With r2SCAN+rVV10, we obtain for a surface O atom (bonded to 3 Zr, and to B of the adsorbate; 0.8 Å below the adsorbate-free surface's top heavy atom) beside intact adsorbed BCl3 on hydroxylated m-ZrO$_2$($\bar{1}$11) slab with 4.5 bridge-bonded OH per nm² of surface (θ = 0.75 nm⁻²) (remark: a bond of the surface opens) a shortest O–Zr bond length of 2.36 angstrom, a largest bond length d(O–Zr) of 2.39 angstrom and a distance from surface O to the bonded B atom of the adsorbate of 1.40 angstrom.

Calculations on an O atom (bonded to 3 Ga; to 1 In and 2 Ga without the defect; 2.46 Å from the defect) at an O vacancy with two H 4.0 and 5.8 Å away (charge +2; as one H on metal and a hydroxyl; the missing O was bonded to 3 Ga; the metals nearest to the vacant site are Ga at 2.1 Å, Ga at 2.2 Å, Ga at 2.6 Å, Ga at 2.8 Å and Ga at 3.0 Å) in amorphous In-Ga-O with In:Ga = 1:5 with r2SCAN (remark: not checked against measurements; a learned potential made the glass; includes a lasting rearrangement of the glass; without the cell's charged background, about 0.2 eV higher per unit of positive charge; with the core hole its sign may differ) yield an initial-state O 1s core-level shift (CLS) from the mean O binding energy in the defect-free film of 1.02 eV and an O 1s binding energy shift without final-state effects, relative to the same atom in the absence of the defect of 0.77 eV.

With r2SCAN molecular dynamics, we obtain for the recoil ejection of Si from the surface of bare β-Si$_3$N$_4$(10$\bar{1}$0) after 2 N → 3 O substitution at 3.0 nm⁻² (Si kicked along the outward surface normal with 22.08 eV, bonded by 1 Si-N and 3 Si-O bonds, 1.04 Å beneath the topmost atom, 1.32 nm² supercell, T = 0 K, single trajectory) a potential energy change ΔV at 42.68 fs along the trajectory of 15.71 eV, a potential energy change ΔV at 54.22 fs along the trajectory of 16.25 eV, a potential energy change ΔV at 67.65 fs along the trajectory of 16.32 eV and a potential energy change ΔV at 82.33 fs along the trajectory of 16.39 eV.

Calculations on the (N$_\text{O}$–N$_\text{O}$) defect complex in monoclinic hafnium dioxide (P2$_1$/c) (O sites with 4 Hf ligands, mean bond length 2.20 Å, and 4 Hf ligands, mean bond length 2.20 Å, net spin moment 1 μB when the charge is -1 and 0 μB when it is -2, metastable geometry at charge -2) with DD-r2SCAN (remark: one charge is never the lowest (negative U); the pair isn't bound at some charges) yield a ΔQ (-1/-2) of 2.89 amu^½ Å and a largest atom displacement on changing charge state, -1/-2 of 0.11 angstrom.

Calculations on the reaction Mo(CH2CHCH2)Cp(CO)2* + O* → MoCp(CO)2* + CH2CH(CH2)O* on Mo(110) precovered with 4.6 O per nm² (1.75 nm² cell) with harmonic transition-state theory on optB88-vdW//rev-vdW-DF2 (remark: the same calculation in rev-vdW-DF2 missed its lab check on clean surfaces' barriers; only an estimate, as no saddle converged; may be too fast, as any rise to the separated fragments isn't counted) yield a log10 of the forward rate constant in s⁻¹ at 200 °C, per site at unit coverages of -6.4, a log10 of the forward rate constant in s⁻¹ at 300 °C, per site at unit coverages of -2.9 and a log10 of the forward rate constant in s⁻¹ at 400 °C, per site at unit coverages of -0.4.

With r2SCAN with HSE06 band edges, we obtain for interstitial C in zinc-blende BP (F-43m) (remark: a lower state may be missing; unreliable, as a larger cell changes the relaxation energy greatly) a Franck-Condon shift d$_{FC}$ for capture of a hole by a center of charge 0 of 0.22 eV.

With PBEsol at r2SCAN's lattice, we obtain for the (V$_\text{Si}$–F$_\text{O}$) defect complex in sinoite (disilicon dinitride oxide) (charge -1, C1 symmetry, atom: the defect's F, with 1 Si as neighbours) an Einstein wavenumber ν̃_E in the stiffest direction with the remaining atoms held fixed of 691 1/cm.

Calculations on the point defect B$_\text{S}$ in ordered ZnSe$_{0.25}$S$_{0.75}$ (P$\bar{4}$3m) (chemically ordered alloy) with DD-RSH-CAM (remark: an unsure finite-size correction) yield a transition level ε(+3/+5) measured from the VBM of 0.57 eV and a transition level ε(+3/+5) measured down from the CBM of 3.14 eV.

With PBEsol on r2SCAN geometries, we obtain for vacancy-mediated migration of Ta in ruthenium monoaluminide (RuAl) (Pm$\bar{3}$m) (Ta_Ru + V_Ru start, lowest-energy pair with Ta on the Al site, rich limits from the elemental phases or spontaneous vacancy formation, competing phases ignored) (remark: the same calculation in r2SCAN missed its lab check; an upper bound; diffusion in real samples may be far faster) a diffusion activation energy at the equilibrium vacancy concentration under Ru-rich conditions of 3.90 eV and a diffusion activation energy at the equilibrium vacancy concentration under Al-rich conditions of 2.65 eV.

With HSE06 on r2SCAN geometries, we obtain for an O atom (bonded to 3 In at 2.14 to 2.18 Å) in a-In–Ga–Zn–O with cation ratio In:Ga:Zn = 5:1:3 (quenched structure 6, no defects) (remark: such values missed their lab check; a learned potential made the glass) a ¹⁷O C_Q of 4.51 MHz.

With DD-RSH-CAM, we obtain for the point defect P$_\text{Te}$ in Bi$_3$SbTe$_6$ (R$\bar{3}$m) (ordered alloy, 6c site with 3 Bi nearest neighbors at an average distance of 3.07 Å) (remark: this method missed its lab check) a highest stable charge state of 0.00 e and a lowest value of q among the stable charge states of -1 e.

Calculations on the (V$_\text{O}$–Zr$_\text{Si}$) defect complex in alpha-quartz silicon dioxide (total magnetic moment 1 μB for q = +1 and 0 μB for q = 0) with r2SCAN + one-dimensional multiphonon theory with HSE06 coupling (remark: one charge is never the lowest (negative U); such values missed their lab check badly, and real capture can be far faster) yield a σ$_p$ (direct multiphonon, 300 K, q = 0) of 8.8e-17 cm².

With r2SCAN ΔSCF, we obtain for the (Si$_\text{C}$–Sc$_\text{Si}$) defect complex in 4H-carborundum (4H polytype, charge +3, on the Si site with 4 C at 1.88 to 1.89 Å and the C site with 4 Si at 1.89 Å, atom: Sc with 6 Si at 2.30 to 2.82 Å and 4 C at 2.36 to 2.69 Å, part of the defect) (remark: such values missed their lab check, which had only other elements) an initial-state contribution to the Sc 2p core-level shift relative to substitutional Sc on the Si site in charge state -1 of 2.35 eV.

With r2SCAN+rVV10, we obtain for the band of the skeletal bend at C bonded to two C and four Ru (mixed with the antisymmetric Ru-C stretch of C bonded to two C and four Ru; antisymmetric Ru-C stretch of CH bonded to two C and two Ru; one mode per cell) at the reacting site after the step RuCp2 → C10H9Ru* + H* (RuCp2 dissociates at a C-H bond of a ring) on clean Ru(0001) (cell covering 1.0 square nanometres) (remark: the product may have lower forms) a proportion of the band due to the named motion of 26 %.

With rev-vdW-DF2, we obtain for a bilayer of WSSe (Se-W-S from the bottom) on WSSe (S-W-Se from the bottom) sliding from AbA BcB to AbA CaC stacking (under a vertical pressure of 2 GPa, sites lettered from the bottom, anions in capitals) (remark: the same calculation in r2SCAN+rVV10 missed its lab check; sensitive to the choice of valence shells) a FK-model width of a shear domain boundary of 3.22 nm.

Calculations on the reaction AlCl3* → AlCl2* + Cl* on Al-terminated Al3Ta(110) precovered with 3.6 N(CH3)2 per nm² (1.4 nm² cell) with harmonic transition-state theory on RPBE//rev-vdW-DF2 (remark: no saddle, and the path may rise further; may be too fast, as any rise to the separated fragments isn't counted) yield a log10 of the forward rate constant in s⁻¹ at 200 °C of 2.4, a log10 of the forward rate constant in s⁻¹ at 300 °C of 4.1, a log10 of the forward rate constant in s⁻¹ at 400 °C of 5.4 and a log10 of the reactive sticking coefficient at 300 °C, neglecting site blocking by the layer of -13.5.

With CCSD(T)//ωB97X-D3(BJ), we obtain for the gas-phase formation of InH$_2$(CH$_3$) and CH$_4$ from InH(CH$_3$)$_2$ and H$_2$ by protonolysis a molar reaction enthalpy Δ$_r$H at T = 298 K of -32.0 kJ mol⁻¹.

Calculations on Pb-doped BaTiO$_3$ perovskite (1 Pb replacing Ba per 8 f.u.) (relaxed to zero stress) with LDA (remark: not checked against measurements) yield a formation energy relative to 0.875 perovskite BaTiO$_3$ + 0.125 perovskite PbTiO$_3$ of 5.3 meV per formula unit.

Calculations on Pt(CH$_2$CHCH$_2$)$_2$(gas) + H$_2$O$_2$(gas) → Pt(solid) + 2 CH$_2$CCH$_2$(gas) + 2 H$_2$O(gas) with r2SCAN+rVV10//rev-vdW-DF2 (remark: this method missed its lab check, putting depositions too far uphill) yield a reaction energy (electronic) of -1.60 eV, a Gibbs reaction energy at 200 °C, all gases at 1 bar each of -3.34 eV, a Gibbs reaction energy at 300 °C, all gases at 1 bar each of -3.67 eV and a Gibbs reaction energy at 400 °C, all gases at 1 bar each of -3.99 eV.

With HSE06 on r2SCAN geometries, we obtain for an O atom (bonded to 2 In and 1 Zn; 2.98 Å from the defect) at an O vacancy holding one H (charge -1; as H on metal; the missing O was bonded to 4 In; nearest metals In at 1.7 Å, In at 2.4 Å, In at 2.5 Å, In at 2.5 Å and Zn at 2.8 Å) in amorphous In-Zn oxide (In:Zn = 2:1) (remark: such values missed their lab check; a learned potential made the glass; it may ionize in a larger cell; metals trap two of the electrons, and in HSE06 such forms are almost never as stable as charge +1; includes a lasting rearrangement of the glass) a ¹⁷O C_Q of 4.97 MHz.

Calculations on a Zn atom (bonded to 5 O at 2.01 to 2.16 Å) in amorphous In-Zn-O with In:Zn = 1:5 (quenched structure 4, no defects) with r2SCAN (remark: such values missed their lab check; a learned potential made the glass) yield a ⁶⁷Zn quadrupole coupling C_Q (eQV_zz/h) of 20.0 MHz and an EFG asymmetry parameter η of 0.25.

With B2GP-PLYP-D3(BJ)//ωB97X-D3(BJ), we obtain for the gas-phase dissociation Cu(acac)(C2Me2) → Cu(acac) + MeC≡CMe (C2Me2: 2-butyne, acac: acetylacetonato) (remark: not checked against measurements) a D_0 of 1.75 eV.

Calculations on the reaction Rh(acac)(cod)* → Rh(cod)* + acac* on Rh(111) precovered with 23.5 B per nm² (1.57 nm² cell, acac: acetylacetonate, cod: 1,5-cyclooctadiene) with rev-vdW-DF2 (remark: this method missed its lab check on clean surfaces' barriers; the layer has a lower arrangement that the search missed; the barrier may be far too high, as the path may not begin at the reactant's lowest pose; the saddle has no imaginary mode on a rigid slab; the surface itself rearranges; the search may have missed a lower arrangement of the layer; DFT didn't follow the whole path; the saddle is mainly another motion than the bond's breaking; it binds differently on the clean surface; the clean surface's value is doubtful) yield a transition-state destabilization relative to the clean surface, both energies referenced to the gas (positive = less stable) of 0.17 eV.

Calculations on the point defect Ru$_\text{Ba}$ in rhombohedral barium titanium oxide with HSE06 yield a shortest Ru–O separation, defect charge 0 of 1.97 angstrom, an off-centre displacement of the Ru atom at charge 0 of 1.04 angstrom, a shortest Ru–O separation, defect charge -1 of 2.02 angstrom, an off-centre displacement of the Ru atom at charge -1 of 1.66 angstrom, a shortest Ru–O separation, defect charge -3 of 2.07 angstrom and an off-centre displacement of the Ru atom at charge -3 of 1.81 angstrom.